Simulation summary

- ORb<sub>2</sub>SZn (space group Cmc2<sub>1</sub>): PBE ΔE<sub>f</sub> -1.1 eV atom⁻¹
- GdIr<sub>4</sub>Ni (space group P6<sub>3</sub>/mmc): r2SCAN ΔE<sub>f</sub> -0.4 eV atom⁻¹
- Br<sub>6</sub>Cs<sub>2</sub>Ni (space group Fm-3m): r2SCAN+rVV10 ΔE<sub>f</sub> -1.2 eV atom⁻¹
- MgN<sub>2</sub>Th (space group R-3m): HSE06+D3 ΔE<sub>f</sub> -1.3 eV atom⁻¹
- As<sub>2</sub>Li<sub>4</sub>Yb (space group R-3m): r2SCAN ΔE<sub>f</sub> -1.0 eV atom⁻¹
- BaCl<sub>4</sub>Rb<sub>2</sub> (space group I-42d): PBE ΔE<sub>f</sub> -2.2 eV atom⁻¹
- F<sub>2</sub>GdH<sub>2</sub>N (space group P2<sub>1</sub>/m): r2SCAN+rVV10 ΔE<sub>f</sub> -2.3 eV atom⁻¹
- H<sub>7</sub>Hf<sub>4</sub> (space group P-43m): r2SCAN ΔE<sub>f</sub> -0.5 eV atom⁻¹
- Al<sub>2</sub>GaNi<sub>4</sub>Si (space group P4/mmm): r2SCAN ΔE<sub>f</sub> -0.5 eV atom⁻¹
- BaC<sub>2</sub>N<sub>2</sub> (space group R-3m): r2SCAN ΔE<sub>f</sub> -0.4 eV atom⁻¹ [experiment: BaC2N2 (phase not stated): formation enthalpy = -48 kcal/mol (298 K)]
- K2AgTaSe4 (space group Fddd): r2SCAN ΔE<sub>f</sub> -1.1 eV atom⁻¹
- Nb2I3Br5 (space group Cm): r2SCAN+rVV10 ΔE<sub>f</sub> -0.9 eV atom⁻¹
- AgBi<sub>2</sub>Br<sub>3</sub>O<sub>2</sub> (space group I4/mmm): r2SCANh ΔE<sub>f</sub> -1.0 eV atom⁻¹
- BaScCu2P2 (space group P-3m1): r2SCAN ΔE<sub>f</sub> -0.9 eV atom⁻¹
- BCo<sub>2</sub>Zr (space group R-3m): PBE ΔE<sub>f</sub> -0.2 eV atom⁻¹
- La<sub>2</sub>NO<sub>5</sub>Re (space group Pc): r2SCAN ΔE<sub>f</sub> -2.7 eV atom⁻¹